SrGeP2O8 (C2/m), +2.4% biaxial strain in the (001) plane, other dimensions held; r2SCAN; calculated VBM–CBM gap: 4.75 eV